Computed values

## Re2Si (C2/m)
r2SCAN results
incompressibility: 317 GPa

## Li6Ba3Fe3Al3As8P (Pmmn)
r2SCAN results
volume: 20.3 Å³ per atom

## LiCrB2O4(OH)2 (C2/c)
r²SCAN+U results
mass density: 3.46 g/cm3
signed distance to the hull of all other phases (positive above): 62 meV/atom

## InAlSe2S (Cc)
r²SCAN+rVV10 results
calculated E_gap: 2.09 eV

## Sr8ON4 (F-43m)
HSE06 results
calculated E_gap: 0.85 eV

## Ti3NbP5 (Pmmn)
r²SCAN+rVV10 results
mass density: 4.76 g/cm3
signed distance to the hull of all other phases (positive above): 97 meV/atom
cohesive energy Ec: 5.42 eV/atom
Fermi-level density of states: 0.41 per eV per atom

## BaAl2TeO6 (P-1)
r2SCAN results
calculated direct band gap: 3.48 eV

## Au4Bi2S (P21/m)
r²SCAN+rVV10 results
mass density: 13.38 g/cm3
signed distance to the hull of all other phases (positive above): 76 meV/atom
cohesive energy Ec: 3.38 eV/atom
Fermi-level density of states: 0.30 per eV per atom